Calculated properties

[r²SCAN] B2 TaW: formation energy = -0.10 eV per atom
[r²SCAN+rVV10] Tl2InNbTe4 (I-42m): formation energy = -0.34 eV per atom
[PBE] Al2Nb6O11 (P-3m1): formation energy = -2.47 eV per atom
[r²SCAN] CaMo2O7 (P-1): formation energy = -2.41 eV per atom
[r²SCAN0] LiBF4 (Cmcm): formation energy = -3.27 eV per atom; vs measured: LiBF4 (P3121): formation enthalpy = -1838.4 kJ/mol (298 K)
[r²SCAN] Gd3Ni2 (R-3): formation energy = -0.24 eV per atom
[r²SCAN] RbPb2Ta3O10 (Amm2): formation energy = -2.61 eV per atom
[r²SCAN] MnFe2Sn2O7(OH)3 (Pmn21): formation energy = -1.59 eV per atom
[r²SCAN+U] AcFeO3 (R-3c): formation energy = -2.85 eV per atom
[r²SCAN+rVV10] Na2CuAlP2 (P-4m2): formation energy = -0.56 eV per atom
[r²SCAN+rVV10] Hg3Au2S4 (P-1): formation energy = -0.09 eV per atom
[r²SCAN] EuAlO2F (P4/mmm): formation energy = -3.38 eV per atom
[r²SCAN] CsAgI3 (I4/mmm): formation energy = -0.86 eV per atom
[r²SCAN+U] Ra2NiPoO6 (R-3m): formation energy = -1.91 eV per atom
[r²SCAN] MnPt(CN)2 (I-4m2): formation energy = 0.09 eV per atom
[r²SCAN] Sc2Zr3Si4 (P21/c): formation energy = -0.88 eV per atom
[r²SCAN] Li2CaH4 (Cm): formation energy = -0.48 eV per atom
[PBE] Lu4Ta2O11 (C2): formation energy = -3.25 eV per atom
[r²SCAN] Tl3PS6 (P1): formation energy = -0.35 eV per atom
[r²SCAN] YInZrO5 (Cc): formation energy = -3.10 eV per atom
[r²SCAN] CaYRu2B4 (Pmn21): formation energy = -0.49 eV per atom
[r²SCAN+rVV10] NaLiB2O4 (P21/c): formation energy = -2.50 eV per atom
[r²SCAN+rVV10] MgCO3 (P63/mmc): formation energy = -2.12 eV per atom; vs measured: MgCO3 (R-3c): formation enthalpy = -266 kcal/mol (298 K)
[r²SCAN] LaFeZn4 (P63/mmc): formation energy = -0.20 eV per atom